Simulation summary

- CsGeBiI6 (P-31c): DFT-r2SCAN E_form -0.9 eV atom⁻¹
- KBe4As3 (P4/mmm): PBEsol+SOC (remark: doubtful: the gap is so narrow that the bands may be inverted) directional harmonic mean hole mass ⟨1/mh*⟩⁻¹ 0.245 m_e
- Lu6TeO12 (R-3): DFT-r2SCAN electron effective mass 0.65 m_e
- MnGa2BiO8 (Cmmm), on the lattice of MnGa2SbO8: DFT-HSE06 largest local magnetic moment (spin contribution) 2.582 Bohr magnetons